crystal; symmetry; method; result
stannite Cu2CdSiTe4; I-42m, tetragonal; Boltzmann equation in the hybrid HSE06; "share of the lattice thermal conductivity that is tunnelling between modes at 300 K by the Boltzmann equation in HSE06 1.66 %; ratio of the best direction's lattice thermal conductivity to the worst's at 300 K by the Boltzmann equation in HSE06 1.30; lattice thermal conductivity in its worst direction at 300 K by the Boltzmann equation in HSE06 3.83 W/(m K); mean width of the phonons, as a share of their frequency, at 300 K by the Boltzmann equation in HSE06 1.49 %; mean lattice thermal conductivity in HSE06 at 300 K 4.59 W/(m K)"
Al6 Cu1 Ru5; Immm, orthorhombic; r2SCAN; "density 7.66 g/cm³; energy above competing phases -8 meV/atom; cohesive energy 5.45 eV/atom; states at Fermi level 0.40 per eV per atom"